Calculated properties

With PBEsol, we obtain for cubic CrIrCoSn (F-43m) an atomic volume of 14.3 A^3/atom.

Calculations on V2Nb2Ge3 (R-3m) with PBEsol yield an atomic volume of 16.1 A^3/atom.

With PET-MAD-S 1.6 (machine-learned potential), we obtain for monoclinic Cd2Hg2S3Se (Pm) ((010) biaxial strain, ε = -0.75%) an atomic volume of 26.4 A^3/atom.

Calculations on HfNi4Li (F-43m) with HISS+SOC yield an atomic volume of 12.4 A^3/atom.